Computed values

- clean Si(001) 2×1, reaction SnH4(g) → SnH3* + H* (dissociative adsorption) at the two atoms of one dimer (bare Ge and bare Ge), surface supercell of 2.36 nm²: transition-state theory on rev-vdW-DF2//r2SCAN+rVV10 (remark: r2SCAN+rVV10 missed its lab check on barriers) log k (base 10, s⁻¹) referenced to the adsorbed state, T = 800 °C 9.9, log k (base 10, s⁻¹) referenced to the adsorbed state, T = 1000 °C 10.2
- a-SiO2 with a free-OH surface coverage of 1.4 groups/nm², etch step (*O)2SiF2 + H2O(g) → (*O)SiF2(OH) + *OH (H2O breaking the Si-O back bond; once the site has reacted with 1 HF), Si site with initial bond lengths Si-F 1.58, 1.58 Å and Si-O 1.59, 1.61 Å, breaking the 1.61 Å bond, 1.45 nm² cell: r2SCAN+rVV10 (remark: one patch of a glass that a learned potential made; one site of one small amorphous model; the surface is metastable, as it has a lower form; charges from the smooth valence density) AIM atomic charge of the reacting Si at the TS geometry 3.27 e, AIM atomic charge of the reacting H at the TS geometry 0.67 e
- antipolar Pbca-Hf0.5Zr0.5O2 with 12.5% of the host cations replaced by aluminum and 3.12% of the oxygen sites left vacant to compensate, lattice-matched to the polar phase's (001) plane under +2% biaxial strain, own minimum-energy orientation, cation disorder from a single Hf14Zr14Al4O62 SQS: HSE06 on r2SCAN+rVV10 geometries (remark: not checked against measurements) computed band gap (counting any defect levels) 5.2 eV
- cubic MgO (magnesia) [Fm-3m], Co at the Mg position (CoMg), charge +1, atom: O with 1 Co at 1.99 Å and 5 Mg at 2.10 to 2.25 Å, 2.0 Å from the defect: HSE06 ΔSCF on r2SCAN geometries (remark: such values missed their lab check; the ground state's spin is unsure) O 1s core-level binding energy shift from the defect-free crystal 0.69 eV
- the reaction CHCHCC(O)CH2CH2CC* + O* → CCHCC(O)CH2CH2CC* + OH* on Ir(100): rev-vdW-DF2 carbon-hydrogen distance in the activated complex (bond being broken) 1.41 Å, forming H-O bond distance at the TS 1.22 Å, magnitude of the imaginary frequency at the transition state in the rigid-slab approximation 1436 1/cm, net Bader charge of the adsorbate at the transition state -1.76 e, ΔE_ZPE‡ for the forward reaction -0.15 eV
- h-boron nitride, antisite N on the B sublattice neighboring Be at the B position (NB–BeB), at the experimental lattice constant, q = 0, point group Cs: PBEsol mean N–N distance (defect N to 2 neighbours) 1.360 Å
- α-aluminium oxide [R-3c], Re at the Al position (ReAl), charge -2, atom: O with 3 Al at 1.77 to 1.90 Å and 1 Re at 2.16 Å, 2.2 Å from the defect: r2SCAN ΔSCF (remark: such values missed their lab check) O 1s core-level binding energy shift from the defect-free crystal -1.62 eV, initial-state contribution to the O 1s core-level shift relative to the perfect crystal -1.44 eV, final-state contribution to the O 1s core-level shift relative to the perfect crystal -0.18 eV
- tetragonal MgZnSe2 [P-4m2], Pb at the Zn position (PbZn), ordered alloy: HSE06 ZPL position for electron capture by a center of charge +1 1.88 eV, relaxation energy E_rel (electron capture, initial charge +1) 0.38 eV, mean phonon energy of the q → q − 1 electron-capture transition with q = +1 27 meV, Huang–Rhys factor (lower bound) for electron capture in the +1 charge state 14.2, classical barrier for electron capture by multiphonon emission at a center of charge +1 1.47 eV, peak photon energy emitted if electron capture by the +1 charge state is radiative 1.50 eV
- diamond cubic elemental silicon, substitutional Te dopant neighboring a substitutional Se dopant (TeSi–SeSi), most stable configuration of each charge state: DD-r2SCAN (+/0) defect level above the top of the valence band 0.98 eV, pressure coefficient of ε(+1/0) − E_V -12 meV/GPa, d(E_C − E_T)/dp, +1/0 level -5 meV/GPa
- P at the Σ13 (431)[-111] symmetric tilt grain boundary in fcc Cu, solute at its minimum-energy site, area per solute 0.98 nm²: r2SCAN shortest P-Cu distance from the solute 2.22 Å, Bader charge of solute P -0.57 e, Voronoi volume V_V of solute P 10.9 Å³
- clean NiO(100) surface, ligand transfer O* + Hacac → O-H* + acac*, which hands acac to a top Ni atom (originally bonded to 5 O), cell area 1.38 nm²: RPBE//r2SCAN+rVV10 (remark: not checked against measurements) adsorption energy E_ads prior to reaction, with negative values for exothermic adsorption 0.33 eV, reaction energy from the separated reactants to the product 0.67 eV
- reaction C6H6* → cyclo[CCHCHCHCHCH]* + H* on Si-terminated tetragonal WSi2(112) precovered with 14.5 Si per nm², A = 1.24 nm²: rev-vdW-DF2 (remark: not checked against measurements; the layer rearranges into a lower form than its reference; an adsorbed state may be short-lived; the surface itself rearranges; the search may have missed a lower arrangement of the layer) energy of reaction with all species adsorbed separately -0.57 eV
- bare NiSi(010), in the setting Pnma, whose b is the shortest axis, C atom (bonded to 3 H and Al) of intact adsorbed AlMeCl2, coverage 0.89 per nm²: r2SCAN ΔSCF on r2SCAN+rVV10 geometries (remark: not checked against measurements; the thin slab distorts; the surface is metastable, as it has a lower form; at best metastable, as a reacted form is lower; a charge-transfer final state, so the main line may lie higher) core-level C 1s binding-energy shift (relative to C bonded to 3 H and Al in gaseous AlMeCl2, after adding the adsorbate-free surface's work function) -2.11 eV, final-state (screening) part of the C 1s shift (relative to C bonded to 3 H and Al in gaseous AlMeCl2, after adding the adsorbate-free surface's work function) -1.66 eV
- HfZrO4 (hafnium zirconate) [Pc], Y at the Hf position neighboring Sr at the Hf position (YHf–SrHf), polar orthorhombic phase, Hf and Zr in alternate (001) planes, charge 0, spin 1/2, about C1 symmetry, nucleus: Zr with 7 O at 2.06 to 2.23 Å, 2.13 Å from the atom with the most spin: HSE06 (remark: a lower, rearranged state exists; the isotropic part is numerically unsure by about 3 MHz; the isotropic part lacks core polarization) isotropic hyperfine parameter a for zirconium-91 13.5 MHz
- added bromine atom in amorphous Ti37Al27C36, in one cell, at the highest saddle of the easiest endless path, with nearby atoms Al 2.35, Ti 2.44, Al 2.60, Ti 2.64, Al 2.69 Å away, without zero-point energy: PBEsol on rescaled r2SCAN geometries (remark: not checked against measurements; for H in metallic glasses such barriers are mostly above the measured ones; a learned potential made the glass) per-atom permeation barrier relative to gaseous Br2 3.56 eV
- HfO2 [Pca21], W on Hf's site, net spin 1 μB at charge +1 and 2 μB at charge 0: r2SCAN mass-weighted atomic displacement between the relaxed +1 and 0 charge states 1.62 amu^½ Å, largest shift in atomic position between the relaxed +1 and 0 charge states 0.10 Å
- cubic CdTe (cadmium(II) telluride) [F-43m], compressed along the [111] axis, cell otherwise free to relax: r2SCAN volumetric strain (expansion positive) under 12% compressive strain -5.4 %, volumetric strain (expansion positive) under 14% compressive strain -6.4 %, volumetric strain (expansion positive) under 16% compressive strain -7.6 %, volumetric strain (expansion positive) under 18% compressive strain -8.8 %, volumetric strain (expansion positive) under 20% compressive strain -10.0 %, volumetric strain (expansion positive) under 22% compressive strain -11.4 %
- wurtzite GaN [P63mc], F on N's site next to S on N's site, net spin 0 μB at charge +3 and 1 μB at charge +2, in a metastable form at charge +3: DD-r2SCAN (remark: one charge is never the lowest (negative U); the pair isn't bound at some charges; one vibration describes it poorly; from an extrapolated curve; such values missed their lab check) mean number of phonons emitted (Huang–Rhys factor) on relaxing in charge state +2 from the charge +3 geometry 42
- HfF4(100), ligand transfer F* + Al(CH3)3 → CH3* + AlF(CH3)2, which hands CH3 to a top Hf atom (originally bonded to 6 F; already with 2 CH3 in place of as many F), 1.52 nm² cell: r2SCAN+rVV10 (remark: the ligand ends on another atom; the product has a lower form) C-Hf distance in the product between the atoms that were meant to bond 3.90 Å
- fragmentation of surface-bound Al(CH3CH(CH2)CH3)(Cp) into the adsorbates Al(Cp) and CH3CH(CH2)CH3 on RuAl(110) terminated by aluminum and ruthenium: harmonic transition-state theory on rev-vdW-DF2 (remark: this method missed its lab check on barriers; an adsorbate's ring lies on the surface, and has nearly left its metal; the barrier may be far too high, as the top wasn't joined to the reactant; no saddle, as the path falls straight to the products) log10(k_f/s⁻¹) at 200 °C 5.8, log10(k_f/s⁻¹) at 300 °C 7.0, log10(k_f/s⁻¹) at 400 °C 7.9, base-10 logarithm of the per-site reverse rate constant in s⁻¹ at 300 °C and unit coverages 7.6
- single hydrogen solute atom on a substitutional site 4.2 Å below the (0001) surface of ruthenium, H off-centre in the vacancy, vacancy formation energy included: BEEF-vdW on rescaled rev-vdW-DF2 geometries (remark: the same calculation in rev-vdW-DF2 missed its lab check on pure metals) substitutional energy of H in place of Ru (H from ½ H2 gas, Ru to bulk Ru) 2.67 eV
- initially bare Cu2O(111), after adsorbing 9.7 HCl per nm², removal of one surface atom as H2O(g), 1.24 nm² cell: RPBE//r2SCAN+rVV10 (remark: not checked against measurements; a rebuilt layer, which a real surface needn't reach; an upper bound) lowest-energy removal cost among the sites examined, any ligands taken off the surface 0.21 eV
- Ge(110) with one F on each top Ge atom, etch step (*Ge)(*GeF)2GeF + H(g) → (*GeF)2GeHF + *Ge• (H• breaking the Ge-Ge back bond), cell area 1.36 nm²: r2SCAN+rVV10 (remark: not checked against measurements) reaction energy from the separated reactants to the product -1.37 eV
- a single In adatom at a close-packed step of W(110): transition-state theory on PBEsol with r2SCAN+rVV10's prefactor (remark: the same calculation in r2SCAN+rVV10 missed its lab check on barriers) single-path rate of adatom descent at the step via the hopping mechanism at 25 °C 5700 s⁻¹, single-path rate of adatom descent at the step via the hopping mechanism at 100 °C 310000 s⁻¹, single-path rate of adatom descent at the step via the hopping mechanism at 250 °C 2.9e+07 s⁻¹, single-path rate of adatom descent at the step via the hopping mechanism at 400 °C 3.6e+08 s⁻¹